{"formula": "TaMoS3Te", "sg": "P3m1, no. 156", "xc": "HSE06+D3(BJ)", "E_form [eV per atom]": -0.97}
{"formula": "MoPt2Cu", "sg": "P4/mmm, no. 123", "xc": "RPA@r²SCAN", "remark": "doubtful: it includes the strain energy of another functional's geometry", "E_form [eV per atom]": -0.30}
{"formula": "Mo8CuAg", "sg": "P-1, no. 2", "xc": "r2SCAN meta-GGA", "E_form [eV per atom]": 0.33}
{"formula": "MgAg5", "sg": "F-43m", "xc": "MACE-MPA-0 (machine-learned potential)", "E_form [eV per atom]": 0.01}
{"formula": "Rb2WO2F4", "sg": "C2/m", "xc": "DFT (PBEsol)", "E_form [eV per atom]": -2.57}
{"formula": "Pd2ZnAl", "sg": "P4/mmm", "xc": "HSE06 hybrid DFT", "E_form [eV per atom]": -0.90}
{"formula": "ZrTi2S3Se3", "sg": "P3m1, no. 156", "xc": "r²SCAN+rVV10", "remark": "doubtful: it includes the strain energy of another functional's geometry", "E_form [eV per atom]": -1.52}
{"formula": "Na2PtS2", "sg": "Immm, no. 71", "xc": "WC", "E_form [eV per atom]": -0.91}